NpAsSe (P2_1/m) by DFT-r2SCAN → compression modulus 68 GPa
BaAg3Na4F12 (Im-3) by r2SCAN shifted to the HSE06 gap → static refractive index n(0) 1.58, ε_inf 2.50, real refractive index (589 nm) 1.61, Abbe number 29, direct-transition absorption onset at α = 1 × 10⁴ cm⁻¹ 4.00 eV, calculated optical absorption onset relative to Eg 0.89 eV
BeCdTe2 (Pna2_1) by r2SCAN+rVV10 → elastic stiffness constant C11 81.5 GPa, elastic stiffness constant C12 37.7 GPa, elastic stiffness constant C13 26.9 GPa, elastic stiffness constant C22 86.0 GPa, elastic stiffness constant C23 29.9 GPa, elastic stiffness constant C33 101 GPa
Ca2MnSbO6 (P-1) by r2SCAN+U → elastic stiffness constant C44 101 GPa, elastic stiffness constant C55 84.6 GPa, elastic stiffness constant C66 67.4 GPa, elastic stiffness constant C14 4.7 GPa, elastic stiffness constant C15 -9.9 GPa, elastic stiffness constant C16 -25.6 GPa
Zn2Ni9Y (R-3m) by DFT-r2SCAN → Fermi-level DOS projected onto Y 4d orbitals (per eV per Y atom) 0.28, Fermi-level DOS projected onto Ni 3d orbitals (per eV per Ni atom) 0.77, Fermi-level DOS projected onto Zn 3d orbitals (per eV per Zn atom) 0.007
V4C2As (Pnma) by DFT-r2SCAN → number of electrons in occupied 3d states per V atom 3.9, mean energy of the filled vanadium 3d states measured from the Fermi level -2.66 eV, number of electrons in occupied 2p states per C atom 3.3, mean energy of the filled carbon 2p states measured from the Fermi level -4.51 eV, number of electrons in occupied 4s states per As atom 1.5, mean energy of the filled arsenic 4s states measured from the Fermi level -12.49 eV
Li2Rb2SiO4 (P-1) by DFT-r2SCAN → hydrostatic pressure coefficient of the energy gap 132 meV/GPa, calculated derivative of the band gap with respect to ln V -6.64 eV, calculated derivative of the smallest direct gap with respect to ln V -6.62 eV, bulk modulus 50.1 GPa
ZnFeY2C (P4/mmm) by DFT-r2SCAN → unscreened Drude plasma frequency ħω_p 2.70 eV, smallest principal Drude plasma energy ħω_p 2.21 eV, lowest plasmon excitation energy 14.42 eV, opaque-surface solar absorptance α_sol 49 %, daylight transmittance of a 10 nm film 23 %, width of the hyperbolic region 0.00 eV
Al3Mo (Immm) by DFT-r2SCAN → real part of the dielectric constant at a wavelength of 633 nm 25, imaginary part of the dielectric function at 633 nm 19
AlSbO4 (Pnc2) by DFT-r2SCAN → energy separation between the two highest valence bands 0.10 eV
HfNiPd (Amm2) by DFT-r2SCAN → minimum hafnium–nickel bond distance d_min 2.62 Å, minimum hafnium–palladium bond distance d_min 2.69 Å
MnWP (P2_1/m) by DFT-r2SCAN → electronic DOS at the Fermi energy 0.61 per eV per atom
TiCaF5 (P2_1/c) by r2SCAN+U shifted to the HSE06 gap → static refractive index n(0) 1.47, ε_inf 2.15, real refractive index (589 nm) 1.48, birefringence in the long-wavelength limit 0.019, optical birefringence at 589 nm 0.014, Abbe number 48
PtCo2Cs2Se4 (Fmmm) by r2SCAN+rVV10 → calculated energy band gap 0.70 eV
Li4RhF7 (F-43m) by DFT-r2SCAN → ⟨V_Bader⟩(Li) 2.9 Å^3, ⟨V_Bader⟩(Rh) 12.1 Å^3, ⟨V_Bader⟩(F) 15.9 Å^3
ZrInBa2O6 (Fm-3m) by DFT-r2SCAN → real part of the dielectric constant at a wavelength of 633 nm 2.2, imaginary part of the dielectric function at 633 nm 0.25
C5H8BrCuF2NO2 (P21/m) by r2SCAN+rVV10 → shear modulus of elasticity 7.5 GPa, Young's modulus (Y) 20.6 GPa, negative ratio of transverse to axial strain 0.36, calculated density 2.38 g/cm3, bulk modulus 23.3 GPa, A^U 19
Pd5NiMn4 (C2/m) by DFT-r2SCAN → cell volume per atom 14.3 Å³ per atom
Mg2AlCr3S8 (R-3m) by DFT-r2SCAN → largest sphere-integrated spin magnetisation 2.79 μB
Co3TiP4O16 (Pm) by r2SCAN+U → cell volume per atom 11.4 Å³ per atom
Ba4GdMn3O12 (R-3m) by r2SCAN+U → Fermi-level DOS projected onto Ba 5d orbitals (per eV per Ba atom) 0.047, Fermi-level DOS projected onto Gd 5d orbitals (per eV per Gd atom) 0.038, Fermi-level DOS projected onto Gd 4f orbitals (per eV per Gd atom) 0.29, Fermi-level DOS projected onto Mn 3d orbitals (per eV per Mn atom) 0.44, Fermi-level DOS projected onto O 2p orbitals (per eV per O atom) 0.62
Bi3La8AsTe4 (R-3m) by r2SCAN+rVV10 → reflectance at a wavelength of 450 nm 34 %, reflectance at a wavelength of 550 nm 31 %, reflectance at a wavelength of 633 nm 29 %, reflectance at a wavelength of 650 nm 28 %
PaPdTlS3 (Cmcm) by r2SCAN+rVV10 → electron effective mass m* 6.60 m_e
Cr2GeVTe6 (R3) by r2SCAN+rVV10 → minimum chromium–tellurium bond distance d_min 2.70 Å, minimum vanadium–tellurium bond distance d_min 2.73 Å, minimum germanium–tellurium bond distance d_min 2.83 Å
C3H7NO7Zn (P2_12_12_1) by DFT-HSE06 → calculated direct gap Eg^dir 6.37 eV, calculated band gap with SOC 6.31 eV
CuGdSrSe2S (Cmcm) by DFT-r2SCAN → hole effective mass along the a axis 0.63 m_e, b-axis hole mass mh,b 1.2 m_e, effective hole mass along the crystallographic c axis 1.9 m_e
Zn3Ni4Ta2 (P-3m1) by DFT-r2SCAN → average net Bader charge per Ta atom 1.21 e, average net Bader charge per Ni atom -0.61 e, average net Bader charge per Zn atom 0.01 e
SrPb2Sb2 (R-3m) by r2SCAN+rVV10 → real part of the dielectric constant at a wavelength of 633 nm 23, imaginary part of the dielectric function at 633 nm 19
In2Zn2Pd4Ba3 (P-3m1) by DFT-r2SCAN → small-sphere absorption in water over the 400–700 nm range 26 μm²/μm³, small-sphere absorption in water over the 700–1350 nm range 6.4 μm²/μm³
InYSe2 (R3m) by r2SCAN+rVV10 → cell volume per atom 28.2 Å³ per atom
Fe2WP12 (Pbcn) by DFT-r2SCAN → density of states at the Fermi energy including spin-orbit interaction 0.04 per eV per atom, binding energy per atom relative to free atoms (SOC included) 4.16 eV atom⁻¹
CoTa2 (I4/mcm) by DFT-r2SCAN → number of electrons in occupied 5d states per Ta atom 4.0, mean energy of the filled tantalum 5d states measured from the Fermi level -2.26 eV, number of electrons in occupied 3d states per Co atom 7.8, mean energy of the filled cobalt 3d states measured from the Fermi level -2.19 eV